DFT results

bilayer with BN on top of BiITe / r²SCAN+rVV10 with HSE06 band edges / CBO (top layer relative to the bottom layer) 3.53 eV
bilayer with MoxW1−xSe2 (x = 0.25) on top of HfSe2 / r²SCAN+rVV10 with HSE06 band edges / CBO (top layer relative to the bottom layer) 1.09 eV
bilayer with In2Se3-oct on top of PtO2 / r²SCAN+rVV10 with HSE06 band edges / CBO (top layer relative to the bottom layer) -0.718 eV
bilayer with PtSeTe on top of BiClTe / r²SCAN+rVV10 with HSE06 band edges / CBO (top layer relative to the bottom layer) 0.700 eV
InOBr on ZrSSe / r²SCAN+rVV10 with HSE06 band edges / CBO (top layer relative to the bottom layer) 0.665 eV
bilayer with WTe2 on top of MoxW1−xTe2 (x = 0.75) / r²SCAN+rVV10 with HSE06 band edges / CBO (top layer relative to the bottom layer) 0.0662 eV
bilayer with WSe2 on top of GaS / r²SCAN+rVV10 with HSE06 band edges / CBO (top layer relative to the bottom layer) 0.00369 eV
phosphorene on HfS3 / r²SCAN+rVV10 with HSE06 band edges / CBO (top layer relative to the bottom layer) 0.813 eV
PtTe2 on WSe2 / r²SCAN+rVV10 with HSE06 band edges / CBO (top layer relative to the bottom layer) -0.423 eV
bilayer with PtTeS on top of MoTeSe / r²SCAN+rVV10 with HSE06 band edges / CBO (top layer relative to the bottom layer) -0.915 eV
bilayer with MoxW1−xS2 (x = 0.5) on top of MoSeS / r²SCAN+rVV10 with HSE06 band edges / CBO (top layer relative to the bottom layer) 0.346 eV
bilayer with CdBr2 on top of MoTe2 / r²SCAN+rVV10 with HSE06 band edges / CBO (top layer relative to the bottom layer) 0.178 eV